1. clean (111) surface of copper, reaction C3H7Cl2Si* + H2O → C3H8Cl2Si + OH* at a full inhibitor layer of trichloro(propyl)silane (bound by Si(nPr)Cl3 → SiC3H7Cl2* + Cl*; 2.0 per nm²), in-plane cell area 1.48 nm², pressure of the gas 10 Pa: transition-state theory on optB88-vdW//r2SCAN+rVV10 (remark: r2SCAN+rVV10 missed its lab check on layers' densities and losses; includes a rearrangement of the surface) Arrhenius activation energy referenced to the adsorbed state at 250 °C 1.07 eV, decadic logarithm of the rate coefficient in s⁻¹ for reaction out of the adsorbed state at 250 °C 2.4
2. methylated a-SiO2 slab modeling SiOCH, bearing 2.8 Si-CH3 groups and 1.4 OH groups per nm², reaction Ru(dmbd)(CO)3 → Ru(dmbd)(CO)2* + CO (Ru(dmbd)(CO)3 = tricarbonyl(2,3-dimethylbutadiene)ruthenium) at a full inhibitor layer of acetic acid (bound by AcOH + OH* → C2H3O2* + H2O; 0.7 per nm²), in-plane cell area 1.45 nm², pressure of the gas 10 Pa: transition-state theory on optB88-vdW//r2SCAN+rVV10 (remark: not checked against measurements; an unconfirmed saddle; one patch of a glass that a learned potential made; the slab may have a lower form; with estimated vibrations) Arrhenius activation energy referenced to the adsorbed state at 250 °C 1.60 eV, decadic logarithm of the rate coefficient in s⁻¹ for reaction out of the adsorbed state at 250 °C -2.5, log10 of the rate constant of the reverse reaction in s⁻¹ at 250 °C 11.0, log10 of the reactive sticking probability at 250 °C -14.0